Computed values

[r2SCAN+rVV10] ethanethiol adsorbed on clean NiO(100), molecularly adsorbed at 0.73 per nm² (remark: not checked against measurements; no Hubbard U): adsorption energy (negative if bound) = -1.01 eV
[RPBE + harmonic transition-state theory on rescaled r2SCAN geometries and vibrations] NbB2 (P6/mmm), H migration by the interstitial mechanism, no tunneling, in the slowest direction, along [001] (remark: not checked against measurements; the real crystal is probably full of vacancies, unlike this ideal one; most of the impurity would be trapped at vacancies, so a measured diffusivity would be lower): log10 of the diffusivity in m²/s (100 °C) = -21.3, log10 of the diffusivity in m²/s (400 °C) = -14.4, log10 of the diffusivity in m²/s (800 °C) = -11.2, activation energy of diffusion (Arrhenius slope at 400 °C) = 1.15 eV, log10 of the diffusion prefactor D0 in m²/s (400 °C) = -5.8
[r2SCAN with a full core hole] a-InGaZnO (In:Ga:Zn = 2:1:1), hydroxyl's O at interstitial H (charge +1) (remark: such values missed their lab check; a learned potential made the glass; some sites aren't minima in HSE06; some sites include a lasting rearrangement of the glass): onset of the O K-edge absorption (where the cross-section reaches 0.25 Mb, with 1 eV broadening, calibrated to ZnO's measured peak, mean over the 4 sites where it's bonded to 1 In, 1 Ga and 1 Zn) = 533.68 eV, onset of the O K-edge absorption (where the cross-section reaches 0.25 Mb, with 1 eV broadening, calibrated to ZnO's measured peak, mean over the 3 sites where it's bonded to 1 In and 2 Zn) = 533.70 eV, centroid of the O K-edge absorption (over 528 to 548 eV, with 1 eV broadening, calibrated to ZnO's measured peak, mean over 33 sites) = 539.36 eV, centroid of the O K-edge absorption (over 528 to 548 eV, with 1 eV broadening, calibrated to ZnO's measured peak, lowest of 33 sites) = 538.77 eV, centroid of the O K-edge absorption (over 528 to 548 eV, with 1 eV broadening, calibrated to ZnO's measured peak, highest of 33 sites) = 540.12 eV, scatter (1σ) of the centroid of the O K-edge absorption (over 33 sites) = 0.31 eV
[r2SCAN+rVV10] Ge(111), with one H on each top Ge atom, etch step I(g) → I (on the site's own Ge), with none of the surface's bonds parted (the first reaction of I• near the Ge-Ge back bond of (*Ge)3GeI), 1.25 nm² cell (remark: this method missed its lab check on barriers; a barrierless path may exist; a lower path may exist; another bond may react more easily; its electronic state is in doubt; semilocal DFT tends to lower or remove radicals' barriers; the saddle may be that of another motion): activation barrier (from the adsorbed state) = 0.41 eV
[r2SCAN+rVV10 with HSE06 band edges] BiSbTe₃ (No. 10), Zn_Sb, alloy with ordered site occupancies (remark: this method missed its lab check): highest stable charge = 0.00 e, lowest stable charge = -1 e
[PBEsol ΔSCF on r2SCAN geometries] cubic zinc selenide, Li_Zn–Hᵢ, charge 0, atom: Li with 3 Se at 2.39 to 2.40 Å, part of the defect (remark: such values missed their lab check, which had only other elements): core-level Li 1s binding-energy shift (relative to Li on Zn's site at charge -1) = 0.93 eV
[HSE06 hybrid DFT] rutile titanium dioxide, Tc_Ti, charge +2, spin 1/2, about C2 symmetry, nucleus: O with 1 Tc at 1.89 Å and 2 Ti at 2.04 to 2.07 Å, 1.89 Å from the atom with the most spin, mean of 4 alike: isotropic ¹⁷O hyperfine coupling a = -0.06 MHz, axial ¹⁷O hyperfine coupling b (A∥ = a + 2b) = -11.1 MHz, quadrupole coupling eQVzz/h of ¹⁷O = -2.56 MHz, field-gradient asymmetry η = 0.31, net spin on the atom (in its Voronoi cell) = 0.047 electrons, net p spin on the atom (in its PAW sphere) = 0.028 electrons
[r2SCAN meta-GGA] hexagonal gallium nitride, Cd_Ga–O_N, minimum-energy configuration at every charge state (remark: not checked against measurements): lowest principal value of the elastic dipole (positive if it expands the crystal) (charge 0) = 9.5 eV, middle principal value of the elastic dipole (positive if it expands the crystal) (charge 0) = 9.9 eV, highest principal value of the elastic dipole (positive if it expands the crystal) (charge 0) = 10.2 eV
[optB88-vdW//rev-vdW-DF2] reaction H₂O* + I* → HI* + OH* on the Pt(111) surface (remark: not checked against measurements): reaction energy (each species adsorbed separately) = 2.12 eV
[harmonic transition-state theory on r2SCAN+rVV10//rev-vdW-DF2] the reaction Ru(acac)2(CO)2* → Ru(acac)2(CO)* + CO* on Ru(10-15) precovered with 5.9 O per nm², 1.69 nm² cell, acac: acetylacetonate (remark: the same calculation in rev-vdW-DF2 missed its lab check on clean surfaces' barriers; the layer rearranges into a higher form than its reference, and a lower one may exist; the search may have missed a lower arrangement of the layer; any barrier to entering the layer is left out; may be too fast, as any rise to the separated fragments isn't counted): log10 of the reaction probability per collision from the gas (300 °C, if the layer doesn't block it) = 0.0
[DFT (PBEsol)] alpha-cristobalite SiO₂ (101) surface carrying 4.9 × 10¹⁴ single silanols/cm², band of the Si-C stretch of CH2 bonded to C and Si (mixed with the symmetric Si-O stretch of O bonded to two Si; skeletal bend at Si bonded to C, two Cl and O; one mode per cell) at the reacting site after the step O-H* + Si(nPr)Cl3 → O-Si(nPr)Cl2* + HCl, computational cell 1.6 nm² in area (remark: not checked against measurements; the product may have lower forms): infrared intensity (per cell, field normal to the surface) = 0.0 km/mol
[r2SCAN-D4//ωB97X-D3(BJ)] gas-phase dissociative electron attachment e⁻ + RhCp(vtms) → Rh(vtms) + Cp⁻, vtms: vinyltrimethylsilane (remark: not checked against measurements): thermochemical threshold energy at 0 K = 1.94 eV
[r2SCAN meta-GGA] a-InGaZnO (In:Ga:Zn = 2:3:1), O atom (bonded to 3 In and 1 Zn; 2.75 Å from the defect) at an O vacancy holding one H (charge -1; as H on metal; the missing O was bonded to 1 In, 1 Ga and 2 Zn; nearest metals Zn at 1.8 Å, Zn at 1.9 Å, Ga at 2.1 Å, In at 2.4 Å and In at 3.4 Å) (remark: not checked against measurements; a learned potential made the glass; metals trap two of the electrons, and in HSE06 such forms are almost never as stable as charge +1; without the cell's charged background, about 0.2 eV higher per unit of positive charge; with the core hole its sign may differ): initial-state O 1s binding-energy shift (relative to its element's mean in the defect-free film) = -0.04 eV, initial-state O 1s binding-energy shift (relative to the same atom without the defect) = 0.13 eV
[rev-vdW-DF2] Si2H6 adsorbed on Si-terminated NbSi2(10-12) precovered with 13.7 Si per nm², 1.53 nm² cell (remark: the layer has a lower arrangement that the search missed): longest Si-H bond length within the adsorbate = 1.50 Å, Si-Si bond length within the adsorbate = 2.35 Å
[DD-r2SCAN] magnesium oxide (No. 225), Na_Mg–Na_Mg, minimum-energy configuration at every charge state (remark: the supercell may bias an open shell's anisotropy; not checked against measurements): slope of the formation energy with tensile biaxial strain in the (001) plane (charge -1, Fermi level at the valence band top, minimum over orientations) = -183 meV/%, slope of the formation energy with tensile biaxial strain in the (001) plane (charge -1, Fermi level at the valence band top, maximum over orientations) = -160 meV/%, slope of the formation energy with tensile strain under uniaxial stress along [110] (charge -1, Fermi level at the valence band top, minimum over orientations) = -96 meV/%, slope of the formation energy with tensile strain under uniaxial stress along [110] (charge -1, Fermi level at the valence band top, maximum over orientations) = -54 meV/%
[r2SCAN molecular dynamics] copper (100) (clean starting surface, added chlorine coverage 7.9 nm⁻²), recoil ejection of CuCl from the surface, outward normal recoil on the CuCl moiety as a whole, bridging ligands shared with neighbours included, surface coordination 8 Cu-Cu/1 Cu-Cl/3 Cl-Cu, Cu 1.66 Å down from the highest atom, 1.01 nm² surface cell, 0 K (remark: this method missed its lab check on differences between elements' cohesive energies; it probably has to squeeze past another atom; the threshold for a recoil of one of its atoms alone could be quite different): threshold recoil energy = 6.36 eV, ratio of the threshold recoil energy to the frozen-atom removal energy = 1.40